Calculated properties

When H2 adsorbed on amorphous SiO2 with 4.1 OH per nm², carrying the product of O-H* + Mo(PhEt)2 → O-Mo(PhEt)(PhEt·H)* (1.45 nm² cell) is calculated with transition-state theory on ωB97M-V//r2SCAN+rVV10 (remark: not checked against measurements; one patch of a glass that a learned potential made; the precursor's own reaction is doubtful; the slab has a lower form), the common logarithm of k$_{des}$ in s⁻¹ for the molecularly adsorbed species leaving intact at 150 °C is 12.8, the common logarithm of k$_{des}$ in s⁻¹ for the molecularly adsorbed species leaving intact at 250 °C is 12.8, the common logarithm of k$_{des}$ in s⁻¹ for the molecularly adsorbed species leaving intact at 350 °C is 12.8 and the common logarithm of k$_{des}$ in s⁻¹ for the molecularly adsorbed species leaving intact at 450 °C is 12.8.